Calculated properties

Crystal & Symmetry & Case & Method & Remark & Result & expt. \\
\hline
Na$_4$RuPtSb$_4$ & P-1 & neutral vacancy on the antimony sublattice ($\mathrm{V_{Sb}}$), 30-atom simulation cell & PBE & - & average DOS within approximately ±0.4 eV of the Fermi level 0.512 states/eV per atom & - \\
YTaBr$_3$Cl$_5$ & P1 & - & SevenNet-l3i5+D3(BJ) (machine-learned potential) & - & ΔE$_f$ -1.67 eV per atom & - \\
Na$_2$CuP & Cmcm & substitutional selenium impurity at the phosphorus site ($\mathrm{Se_{P}}$), 1 of 8 replaced & AM05 & doubtful: it includes the strain energy of another functional's geometry & substitution energy -0.36 eV & - \\
α-quartz SiO$_2$ & P3$_2$21 & (0001) slab, film 10.9 angstroms in thickness & PBE0@PBE & - & calculated band-gap energy 6.45 eV & bulk SiO2 (quartz, P3121): band gap 9.0 eV (approximate) \\
InAlAsP & P3m1 & (11-20) slab, film 8.2 angstroms in thickness & PBEsol & - & ionization potential 5.40 eV & - \\
Ga$_2$NP & P3m1 & (11-20) slab, film 5.3 angstroms in thickness & PET-OMAD-S (machine-learned potential) & - & surface energy 0.69 J/m2 & - \\
HT-clinoenstatite MgSiO$_3$ & - & (001) slab, film 7.4 angstroms in thickness & LDA & doubtful: it includes the strain energy of another functional's geometry & surface energy 1.43 J/m2 & - \\
YScSi$_2$O$_7$ & C2 & substitutional iron impurity at the silicon site ($\mathrm{Fe_{Si}}$), 1 of 6 replaced & PBE0 & doubtful & calculated largest gap near E$_F$ 3.045 eV & - \\